Task: estimate the PET-MAD-S 1.6 (machine-learned potential) result for trigonal Au2SnP2 (P-3m1).
Answer: bulk modulus 84 GPa